| Formula | Symmetry | Case | Functional | Remark | Surface formation energy [J/m²] | measured |
|---|---|---|---|---|---|---|
| Mg₃HfPt₄(110) slab | Pmma | - | r²SCAN | - | 1.67 | - |
| Ti₅ON₄(011) slab | Immm | - | r²SCAN | - | 1.59 | - |
| Sc5As2 | C2/c | (30-1) surface | r²SCAN | - | 1.25 | - |
| Cd11In | I41/amd | (321) surface | r²SCAN | perhaps lowered by a distortion | 0.50 | - |
| ScAu | Pm-3m | (111) surface | r²SCAN | - | 1.33 | - |
| In₃AsS₃(112̄3) slab | R3m | - | r²SCAN+rVV10 | - | 0.31 | - |
| rock-salt tantalum(IV) carbide(100) slab | Fm3̄m | - | r²SCAN | - | 1.68 | TaC (phase not stated): mean surface energy 1.29 J/m² (1373 K) |
| Ca₅Au₂N₄(001) slab | P4/ncc | - | r²SCAN | - | 0.81 | - |